First-principles data

compound, case, method, remark, result
"Ge(111), with one H on each top Ge atom", "etch step (*Ge)GeHCl2 → *GeCl + GeHCl(g) (GeHCl leaving), 1.25 nm² cell", HSE06-D3(BJ)//r2SCAN+rVV10 with a ωB97M-V cluster correction, not checked against measurements, reaction energy to the pre-desorption adsorbed state 1.11 eV
Y2Si2O7 in non-crystalline form, "reaction Si-O + NH3 → Si-NH2 + H-O of one molecule with one Si-O bond, lowest among the bonds of this kind examined", PBE0-D3(BJ) on r2SCAN+rVV10 geometries, the same calculation in r2SCAN+rVV10 missed its lab check on reaction energies; a learned potential made the glass; the search is unsure in glasses with a metal, reaction energy relative to the gas-phase molecule and the pristine glass (negative = exothermic) -0.08 eV
reaction HfH(cyclo[CCHCHCHCH])(Cp)* → HfH(Cp)* + cyclo[CCHCHCHCH]* on Hf/N-terminated HfN(100), -, optB88-vdW//rev-vdW-DF2, this method puts whole depositions too far uphill, reaction energy at infinite separation of the adsorbed species 0.98 eV
Ta3N5 in non-crystalline form, "reaction Ta-N + CH3OH → Ta-OCH3 + H-N of one molecule with one Ta-N bond, single 1.98 Å bond picked for low TS energy, attacked Ta 5-fold coordinated by N, leaving N 3-fold coordinated by Ta with its other bonds at 95° and 159° to this one", rev-vdW-DF2 on r2SCAN+rVV10 geometries, the same calculation in r2SCAN+rVV10 missed its lab check on reaction energies; a learned potential made the glass; the search is unsure in glasses with a metal; the attacked bond doesn't fully break, reaction energy relative to the gas-phase molecule and the pristine glass (negative = exothermic) 0.76 eV
reaction TaH(NH3)Cp2* → Ta(NH3)Cp2* + H* on N-terminated ε-TaN(10-11), -, optB88-vdW//rev-vdW-DF2, "this method puts whole depositions too far uphill; an adsorbate's ring lies on the surface, and has nearly left its metal", reaction energy at infinite separation of the adsorbed species -0.76 eV
Nb2O5 in non-crystalline form, "reaction Nb-O + HCl → Nb-Cl + H-O of one molecule with one Nb-O bond, on average for 2 bonds taken as representative", rev-vdW-DF2 on r2SCAN+rVV10 geometries, the same calculation in r2SCAN+rVV10 missed its lab check on reaction energies; a learned potential made the glass; the search is unsure in glasses with a metal; many such bonds gave no path; at some sites the attacked bond doesn't fully break; at some sites it includes a lasting rearrangement of the glass, reaction energy relative to the gas-phase molecule and the pristine glass (negative = exothermic) 0.18 eV
AlI* dissociation to Al* + I* on Cl-precovered (7.8 nm⁻²) Al/Ir-terminated IrAl(110), slab cell with a surface area of 1.02 nm², optB88-vdW//rev-vdW-DF2, "this method puts whole depositions too far uphill; the layer rearranges into a higher form than its reference, and a lower one may exist; the surface itself rearranges; an adsorbed state may be short-lived", reaction energy at infinite separation of the adsorbed species 3.29 eV
reaction ZrCp2Cl2* + AlI2* → ZrCp2Cl* + AlClI2* on Al-terminated D023-ZrAl3(110), -, r2SCAN+rVV10//rev-vdW-DF2, this method puts whole depositions too far uphill, reaction energy at infinite separation of the adsorbed species -0.42 eV
reaction Si(CH3)(N(CH3)2)* → SiN(CH3)2* + CH3* on W(110), -, optB88-vdW//rev-vdW-DF2, not checked against measurements, reaction energy at infinite separation of the adsorbed species -0.08 eV
the reaction RuH* + H* → Ru* + H2* on Al/Ru-terminated RuAl(110), -, RPBE//rev-vdW-DF2, this method puts whole depositions too far uphill, reaction energy at infinite separation of the adsorbed species 0.19 eV
reaction HF* → F* + H* on Si-terminated Mo3Si(110) precovered with 8.9 F per nm², slab cell with a surface area of 1.35 nm², RPBE//rev-vdW-DF2, not checked against measurements; the surface itself rearranges, reaction energy at infinite separation of the adsorbed species -0.33 eV
hydroxylated hexagonal La2O3(0001) at a coverage of 10.0 OH per nm², "reaction OH* + HCOOH → O2CH* + H2O (surface group's replacement), in-plane supercell area 1.20 nm²", r2SCAN+rVV10, not checked against measurements, "E(separated products, best site found) − E(separated reactants) -0.98 eV"
the reaction Ti(CH3CH(CH3)O)4* + H* → Ti(CH3CH(CH3)O)3* + CH3CH(CH3)OH* on Si/Ti-terminated Ti5Si3(0001), -, RPBE//rev-vdW-DF2, this method puts whole depositions too far uphill; the program warned about an electronic state, reaction energy at infinite separation of the adsorbed species 1.10 eV
monoclinic HfO2(-111) ALD starting surface with 2.3 terminal hydroxyls and 2.3 bridging hydroxyls (OH) per nm², "reaction O-SiH2(NEt2)* + H2O → O-SiH2(OH)* + HNEt2 (co-reactant's ligand exchange; following O-H* + SiH2(NEt2)2 → O-SiH2(NEt2)* + HNEt2; the grafted Si is bonded to one O of the surface), in-plane supercell area 1.31 nm²", RPBE//r2SCAN+rVV10, not checked against measurements; the by-product is still bonded, "reaction energy ΔE, separated reactants → adsorbed products (before desorption) -0.27 eV; ΔE_des of the gaseous product -1.01 eV"
the reaction CH3OH* → CH2OH* + H* on Ir(211) precovered with 1.6 (EtCp) per nm², 1.82 nm² cell, RPBE//rev-vdW-DF2, not checked against measurements, reaction energy at infinite separation of the adsorbed species -0.60 eV
"boron-doped amorphous silica (4 B per 15 Si, Si30B8O72 supercell)", "reaction Si-O + HCl → Si-Cl + H-O of one molecule with one Si-O bond, one typical bond, r = 1.62 Å, θ(Si–O–Si) = 130°, nearest neighbors of attacked Si: 4 O, of leaving O: 2 Si", rev-vdW-DF2 on r2SCAN+rVV10 geometries, the same calculation in r2SCAN+rVV10 missed its lab check on reaction energies; the glass is a bond-switching model, reaction energy relative to the gas-phase molecule and the pristine glass (negative = exothermic) 0.76 eV
bare (110) facet of GaP, "etch step *GaBr + HBr(g) → *GaBr-Br + H (on 1 P), where Br is shared with Ga (HBr splitting its H-Br bond; once the site has reacted with 1 HBr), 1.25 nm² slab cell", ωB97M-V//r2SCAN+rVV10, not checked against measurements; the product is barely a minimum, energy change from the separated reactants to the product -0.75 eV
the reaction Ni(CO)4* → Ni(CO)3* + CO* on Al/Ni-terminated NiAl(110) precovered with 12.8 Al per nm², 0.94 nm² cell, optB88-vdW//rev-vdW-DF2, this method puts whole depositions too far uphill; the surface itself rearranges; an adsorbed state may be short-lived, reaction energy at infinite separation of the adsorbed species -0.35 eV
"a-Si:H (10% H, H12Si108 cell)", "reaction Si-H + HBr → Si-Br + H2 of one molecule with one Si-H bond, attack on Si at one representative 1.5 Å bond, its nearest-neighbour distances being 1.50 Å to H and 2.33, 2.35 and 2.48 Å to Si, with the outgoing H attached to 1 Si", r2SCAN on r2SCAN+rVV10 geometries, the same calculation in r2SCAN+rVV10 missed its lab check on reaction energies; a learned potential made the glass; some cells of the glass have a lower form, "reaction energy E_rxn (w.r.t. the isolated molecule and bare glass, by-product outgassed, negative if downhill) -0.11 eV"
otherwise clean germanium (001)-(2×1) surface, "reaction SiH2Cl* → SiHCl* + H* (decomposition of an adsorbed fragment; the group's H moves to a surface Ge atom that is two bonds from its site, and its Si atom bonds to a surface Ge atom that is two bonds from its site) at the two atoms of one dimer (Ge-SiH2Cl and Sn-Cl), in-plane supercell area 2.56 nm²", rev-vdW-DF2//r2SCAN+rVV10, not checked against measurements; the reference surface relaxed to a lower form, reaction energy for forming the product at the most favorable site found 0.03 eV
reaction Rh(EtCp)(cod)* + O* → Rh(EtCp)* + cyclo[CH(O)CH2CH2CHCHCH2CH2CH]* on Rh(100), "cod: 1,5-cyclooctadiene", rev-vdW-DF2, "this method puts whole depositions too far uphill; an adsorbed state has a lower form, perhaps behind a barrier", reaction energy at infinite separation of the adsorbed species -1.58 eV
As2Se3 in non-crystalline form, "reaction As-Se + NH3 → As-NH2 + H-Se of one molecule with one As-Se bond, one site selected for a low-lying transition state and product, d(As–Se) = 2.43 Å, ∠As–Se–As = 91°, attacked As with 3 Se neighbors, leaving Se with 2 As", r2SCAN+rVV10, this method missed its lab check on reaction energies; a learned potential made the glass, reaction energy relative to the gas-phase molecule and the pristine glass (negative = exothermic) 0.40 eV
the reaction SiH4* + Br* → SiH3* + HBr* on Sc/Si-terminated ScSi(010) (axes c < a < b), -, rev-vdW-DF2, not checked against measurements, reaction energy at infinite separation of the adsorbed species 2.32 eV
step NH2* + O* → NH* + OH* on Ni2Al3(10-11) with Al termination, -, RPBE//rev-vdW-DF2, not checked against measurements, reaction energy at infinite separation of the adsorbed species 0.70 eV